{"compound": "zinc-blende GaAs", "system": "Zn at an interstitial site, charge +1, 1 unpaired electron, no free-carrier scattering, 1e20 defects/cm³, 300 K, relaxation-time approximation", "method": "PBEsol (partly with r2SCAN force constants) + T-matrix and Boltzmann transport", "remark": "the same calculation in r2SCAN missed its lab check on dopants that give free carriers; the defect's scattering is probably a little low; leaves out scattering by the defect's spin or reorientation; from a small supercell, whose images affect the defect strongly", "frequency below which phonons carry 50% of the heat [THz]": 1.2, "phonon mean free path at 50% cumulative thermal conductivity [nm]": 220}
{"compound": "3C-SiC", "space_group": "F-43m", "system": "Li on C's site, charge +1, 2 unpaired electrons, Li relaxed off the site, like an interstitial beside a vacancy, no free-carrier scattering, 1e20 defects/cm³, 300 K, relaxation-time approximation", "method": "PBEsol (partly with r2SCAN force constants) + T-matrix and Boltzmann transport", "remark": "the same calculation in r2SCAN missed its lab check on dopants that give free carriers; the defect's scattering is probably a little low; leaves out scattering by the defect's spin or reorientation; may not be converged in the phonon mesh; from a small supercell, whose images affect the defect strongly; rough, as an atom is too loosely held to be harmonic; sensitive to a small gap between the defect's levels", "frequency below which phonons carry 50% of the heat [THz]": 8.6, "phonon mean free path at 50% cumulative thermal conductivity [nm]": 32}
{"compound": "cubic diamond (C)", "system": "Bi substitutional, neutral, 1 unpaired electron, 1e20 defects/cm³, 300 K, relaxation-time approximation", "method": "PBEsol (partly with r2SCAN force constants) + T-matrix and Boltzmann transport", "remark": "the same calculation in r2SCAN missed its lab check; leaves out scattering by the defect's spin or reorientation; from a small supercell, whose images affect the defect strongly", "frequency below which phonons carry 50% of the heat [THz]": 13, "phonon mean free path at 50% cumulative thermal conductivity [nm]": 98}
{"compound": "zinc-blende GeSi", "space_group": "F-43m", "system": "Cr-for-Ge substitution, ordered model, charge -1, 3 unpaired electrons, no free-carrier scattering, 1e20 defects/cm³, 300 K, relaxation-time approximation", "method": "PBEsol (partly with r2SCAN force constants) + T-matrix and Boltzmann transport", "remark": "the same calculation in r2SCAN missed its lab check on dopants that give free carriers; leaves out scattering by the defect's spin or reorientation; rough, as its electronic state depends on the k-points; the real, disordered material conducts heat much less well", "frequency below which phonons carry 50% of the heat [THz]": 3.0, "phonon mean free path at 50% cumulative thermal conductivity [nm]": 69}